Calculated properties

Sr-Au-Zn compound SrAu4Zn6 [P-6m2]; Ziman's formula (on r2SCAN's electron-phonon coupling, with PBEsol's spin-orbit correction); d ln ρ_e-ph/dT at room temperature (r2SCAN, SOC-corrected where applicable): 0.344 % per K
Rb2Ta3Br9 [C2/m]; HSE06; calculated min. direct gap: 1.86 eV; calculated band gap with SOC: 1.75 eV
Sr2YSbO6 [P21/c], temperature: 300; Boltzmann equation in r2SCAN; average κ_L (r2SCAN, 300 K): 3.37 W/mK; lattice thermal conductivity along the least conductive direction at room temperature (BTE, r2SCAN): 3.24 W/mK; ratio of κ_L in the most conductive direction to that in the least conductive at room temperature (Boltzmann transport, r²SCAN): 1.10; mean relative phonon linewidth at room temperature (BTE, r2SCAN): 2.50 %; fraction of the phonon thermal conductivity carried by interband tunneling at room temperature (r2SCAN BTE): 12.00 %
Li2TiV2O6 (lithium titanium vanadium oxide) [C2/m]; r2SCAN+U; calculated band gap: 1.3 eV
NiIr2 [Immm], (001) surface, no spin; r²SCAN; workfunction: 4.9 eV
MgZnSe2 [Pmn21]; DD-r2SCANH with spin-orbit coupling; DD-r²SCANH E_g(min. direct) − E_g(fundamental): 0.00 eV
Mg2TiO5B [Pbam]; r²SCAN (remark: without scattering by spins); κ_lat along the a axis at room temperature from the phonon Boltzmann equation in r2SCAN: 8.46 W/mK; b-axis lattice thermal conductivity at room temperature from the Boltzmann transport equation with r2SCAN: 9.76 W/mK; lattice thermal conductivity κ_L in the c direction at room temperature from the phonon BTE with the r2SCAN functional: 23.39 W/mK; average lattice thermal conductivity κ_L at room temperature without isotope scattering (Boltzmann transport equation, r2SCAN): 14.33 W/mK; max. principal κ_L (300 K, BTE, r2SCAN): 23.39 W/mK
Zn3BeTe4 (zinc beryllium telluride) [I-42m], temperature: 1200; PET-MAD, by classical dynamics at 300 K; linear CTE at room temperature (MD, universal potential): 10.5 ×10⁻⁶ K⁻¹